First-principles data

Calculations on the (10-13) facet of ScHfZrN<sub>3</sub> (space group P3m1) with r²SCAN yield a surface energy of 1.95 J/m2.

With r²SCAN, we obtain for the (01-12) facet of rhombohedral BiAlO<sub>3</sub> (space group R3c) a surface energy of 0.88 J/m2.

With r2SCAN+rVV10, we obtain for the (120) surface of Ga4GeN5 (space group I-4) a surface energy of 1.11 J/m2.

With r²SCAN, we obtain for the (10-10) facet of BaCa<sub>2</sub>PN (space group P6<sub>3</sub>/mmc) a surface energy of 0.74 J/m2.

Calculations on the (213) surface of Na4Li(CN2)2(N3) (space group I4/mmm) with r²SCAN yield a surface energy of 0.58 J/m2.

Calculations on the (0001) facet of V<sub>6</sub>ReFe<sub>3</sub> (space group R-3m) with r²SCAN yield a surface energy of 2.66 J/m2.

With r²SCAN, we obtain for the (111) facet of FeIr<sub>5</sub> (space group Cmmm) a surface energy of 2.78 J/m2.

With r2SCAN+rVV10, we obtain for the (0001) facet of Y<sub>2</sub>SnSbTe<sub>3</sub> (space group R3m) a surface energy of 0.15 J/m2.

With r2SCAN+rVV10, we obtain for the (210) facet of rock-salt SnSe (space group Fm-3m) (remark: perhaps lowered by a distortion) a surface energy of 0.34 J/m2.

Calculations on the (10-11) facet of Ba<sub>2</sub>BiCdO<sub>6</sub> (space group R-3) with r²SCAN yield a surface energy of 0.45 J/m2.

Calculations on the (1-10) surface of Cs3(P2O2F10)(PF6) (space group P-1) with r2SCAN+rVV10 yield a surface energy of 0.17 J/m2.

With r²SCAN, we obtain for the (131) facet of Sc<sub>2</sub>NbB<sub>5</sub> (space group Cmcm) a surface energy of 2.72 J/m2.

Calculations on the (10-11) facet of WC-type MoC with r²SCAN yield a surface energy of 3.52 J/m2.

With r2SCAN+rVV10, we obtain for the (011) facet of BiNb<sub>3</sub>SbTe<sub>5</sub> (space group Fmm2) (remark: may be polar) a surface energy of 1.05 J/m2.

With r2SCAN+rVV10, we obtain for the (110) facet of KAlO<sub>2</sub> (space group Pna2<sub>1</sub>) a surface energy of 1.25 J/m2.

With r²SCAN, we obtain for the (21-31) facet of Cs<sub>2</sub>Rb<sub>3</sub>NaTa<sub>2</sub>O<sub>8</sub> (space group R3) (remark: perhaps lowered by a distortion) a surface energy of 0.26 J/m2.

Calculations on the (11-2) facet of Pt<sub>8</sub>Si<sub>3</sub>B (space group Cm) with r²SCAN yield a surface energy of 1.46 J/m2.

With r²SCAN, we obtain for the (11-1) surface of HfSi2O6 (space group C2/c) a surface energy of 1.07 J/m2.

Calculations on the (311) facet of Y<sub>2</sub>BiO<sub>2</sub> (space group Cmce) with r2SCAN+rVV10 yield a surface energy of 1.09 J/m2.

Calculations on the (100) facet of Pt<sub>2</sub>Si (space group Fm-3m) with r²SCAN yield a surface energy of 1.47 J/m2.

Calculations on the (001) facet of Cs<sub>2</sub>MgTiSi<sub>2</sub> (space group P-4m2) with r²SCAN yield a surface energy of 0.06 J/m2.

With r2SCAN+rVV10, we obtain for the (10-2) surface of CrMoSe4 (space group Pm) (remark: may be polar) a surface energy of 0.61 J/m2.

With r²SCAN, we obtain for the (001) surface of AgPd2Al5O8(OH)2 (space group P2/m) a surface energy of 0.71 J/m2.

Calculations on the (0001) facet of Lu<sub>2</sub>In<sub>2</sub>Te<sub>3</sub>Se (space group R-3m) with r²SCAN yield a surface energy of 0.09 J/m2.